First-principles data

compound, system, method, remark, result
interface model of orthorhombic Hf0.5Zr0.5O2(100) on a-Al2O3, O atom (bonded to 2 Zr at 2.04 to 2.18 Å and 1 Hf at 2.12 Å; 5.8 Å into the orthorhombic Hf0.5Zr0.5O2 from the interface) in a stack, r²SCAN ΔSCF on HSE06 geometries, atoms' shifts narrowly missed their lab check; one small model of the interface; the alloy is an ordered stand-in, O 1s core-electron binding-energy shift ΔEb against the site-averaged value inside orthorhombic Hf0.5Zr0.5O2 -0.13 eV
bare RuO2(110), "etch step HCl(g) → Cl (on 1 Ru) + H (on 1 O) (HCl splitting its H-Cl bond, starting over Ru and O), 1.18 nm² cell", r²SCAN+rVV10, not checked against measurements; no saddle was found; r2SCAN+rVV10's magnetism here may be an artefact, energy barrier from the start of the reaction path 0.00 eV